Calculated properties

Compound, System, Functional, Remark, ²⁹Si isotropic hyperfine coupling constant [MHz], Anisotropic ²⁹Si hyperfine constant b (A∥ = a + 2b) [MHz]
Si, "Ca_i center, charge +1, spin 1/2, about C3v symmetry, nucleus: Si with 4 Si at 2.35 to 2.36 Å, 5.98 Å from the atom with the most spin, mean of 3 alike", HSE06 hybrid DFT, probably depends on the cell's size; the isotropic part lacks core polarization, -24.7, -0.35